formula  space group  case  method  remark  result
CH3F on a tetragonal MoSi2(110) surface terminated by both Mo and Si atoms  -  -  RPBE//rev-vdW-DF2  the same calculation in rev-vdW-DF2 missed its lab check  adsorption energy (negative values indicate binding) 0.04 eV; energy of formation from CH4(g), HF(g) and H2(g) 1.25 eV
Si–Ge bond breaking mediated by two HF in the SiGe model compound SiH2(GeH3)-GeH3 in water  -  3 further explicit waters, etchant at 1 mol/L, its parts already together, direct path with no adduct  LC-ωPBE-D3(BJ)/SMD//B3LYP-D4  this method missed its lab check; ωB97M-V's barriers for Ge and SiGe are far above those from measured etch rates  ΔG‡(25 °C, largest rise from reactants or any earlier minimum) 123.8 kJ mol⁻¹; lg(k/s⁻¹) per bond from Eyring theory at 25 °C and c(preassociated etchant) = 1 mol/L -8.9
the aqueous conversion of [Mn(HO2)3(H2O)3]⁻ (distorted octahedral, sextet, ligand bound by 2 O and 1 OH, protonated at O ×2 and coordinated O) to [Mn(HO2)3(H2O)2]⁻ (trigonal bipyramidal, sextet, ligand bound by 3 O, protonated at O ×3)  -  balanced by liquid water; ligand, in any protonation state: peroxide  r²SCAN-D4/SMD//B3LYP-D4 with no outer waters  not checked against measurements  standard Gibbs energy difference (products − reactants) at 25 °C -3.0 kJ mol⁻¹
*AlH3 → *AlH2 + *H over Cu(111)  -  -  harmonic transition-state theory on optB88-vdW//rev-vdW-DF2  the same calculation in rev-vdW-DF2 missed its lab check on barriers  log10 of the forward rate constant in s⁻¹ at 200 °C 12.6; log10 of the forward rate constant in s⁻¹ at 300 °C 12.7; log10 of the forward rate constant in s⁻¹ at 400 °C 12.7; log10 of the reverse reaction rate per site in s⁻¹ at unit coverages and 300 °C 12.2; log10 of the reactive uptake coefficient per gas-surface collision at T = 300 °C 0.0
gaseous TiClBr  -  name: bromochlorotitanium  PBE0-D3(BJ)//ωB97X-D3(BJ)  not checked against measurements; a ground state's spin is unsure; the ion may have a lower form  electron affinity E(optimized neutral) − E(optimized anion) 1.42 eV; anion vertical electron detachment energy (VEDE) 1.64 eV
methylated amorphous SiO2 (a model of SiOCH), with 2.8 Si-CH3 and 1.4 OH per nm²  -  reaction O-H* + Ru(acac)2(CO)2 → O-Ru(acac)(CO)2* + Hacac (Ru(acac)2(CO)2 = bis(acetylacetonato)dicarbonylruthenium), 1.45 nm² cell  HSE06-D3(BJ)//r²SCAN+rVV10  not checked against measurements; one patch of a glass that a learned potential made; the slab may have a lower form  ΔE_rxn (separated reactants → adsorbed products) -0.77 eV; ΔE_rxn (separated reactants → separated products) 0.91 eV; overall reaction energy, separated reactants to separated products (annealed surface) 0.54 eV; E_des of the gaseous product 1.68 eV
beta-Si3N4  P63/m  interstitial Pt, charge +1, spin 1/2, about Ci symmetry, nucleus: N with 3 Si at 1.77 Å and 1 Pt at 2.40 Å, 2.4 Å from the atom with the most spin, mean of 4 alike  r²SCAN on HSE06 geometries  -  e²Qq/h (¹⁴N) -0.87 MHz; atomic spin population (Voronoi partitioning) 0.081 electrons
gaseous SnH2(AsH3)  -  -  PBE0-D3(BJ)  -  Sn-H bond distance, center to ligand 1.779 Å; Sn-As bond distance, center to ligand 2.784 Å; q_IAO of the central Sn 0.06 e; q_Bader(Sn), central atom 0.72 e
single Cr adatom on a defect-free, free-standing h-BN monolayer  -  -  HSE06+rVV10 on r²SCAN+rVV10 geometries  the same calculation in r2SCAN+rVV10 missed its lab check  E_bind at the most favourable binding site, free-atom reference, positive when bound 0.19 eV; energy at the top of the pass-through barrier, relative to the atom far from the sheet 6.37 eV
gas-phase dissociative electron attachment e⁻ + TaCl4(OiPr) → TaCl3(OiPr)⁻ + Cl  -  -  PBE0-D3(BJ)//ωB97X-D3(BJ)  not checked against measurements  thermochemical threshold at 0 K 2.58 eV
the gas-phase dissociation HfCp2Cl → HfCp2 + Cl  -  -  ωB97M-V//ωB97X-D3(BJ)  not checked against measurements; a ground state's spin is unsure  bond dissociation energy at 0 K 5.51 eV
gaseous SnCl3(NH2)  -  name: amidotrichlorotin  B2GP-PLYP-D3(BJ)//ωB97X-D3(BJ)  not checked against measurements  vertical ionization energy 10.69 eV; adiabatic IE 9.68 eV; vertical electron affinity EA_v 0.72 eV; electron affinity E(optimized neutral) − E(optimized anion) 2.02 eV; anion vertical electron detachment energy (VEDE) 3.52 eV
amorphous HfO2 sandwiched between Ti3AlC(001) electrodes  -  model's only O atom bonded to two Ti, one Al and one Hf in the amorphous HfO2 in a stack  PBEsol on r²SCAN geometries  atoms' shifts narrowly missed their lab check; one small model of the interface; the stack's own moments are left out; the shift's zero is unsure by a few tenths of an eV  initial-state O 1s binding-energy shift (relative to the mean line 3 to 5.5 Å from the metal in the amorphous HfO2) -0.02 eV
Mg3Ba2Si4  C2/m  r2SCAN structure, axes b < a < c  LAK + Boltzmann transport with a constant relaxation time  the same calculation in r2SCAN missed its lab check on Hall coefficients for a constant mean free path; a component's sign depends on the scattering that is assumed  ordinary ⟨RH⟩ (295 K, B → 0, orientation average) 53.0 ×10⁻¹⁰ m³/C
gas-phase dissociation GeCl4(PMe3)⁻ → GeCl3(PMe3)⁻ (as loosely held pieces) + Cl  -  -  ωB97M-V//ωB97X-D3(BJ)  not checked against measurements  0 K dissociation energy 1.71 eV
pair of neutral Fe and As atoms in vacuum  -  lowest electronic state found, relative to the separate atoms  scalar-relativistic r²SCAN  not checked against measurements  interatomic potential energy U(r) at r = 2 Å -2.023 eV